DFT results

* bare θ-TaN(0001), ending in Ta, surface Ta atom (bonded to H and 3 N, and to C of the adsorbate; level with the adsorbate-free surface's top heavy atom; one of 2 alike) beside reacted EtSH (split into C2H5 (on Ta), S (on Ta) and H (on Ta)), coverage 1.12 per nm²: r²SCAN ΔSCF on r²SCAN+rVV10 geometries (remark: its lab check passed, but had no case like this; the surface is metastable, as it has a lower form; its calibration, in a metal, may not carry over; other products may be lower) Ta 4f7/2 binding energy (referenced to the Fermi level, calibrated to one measured line) 22.60 eV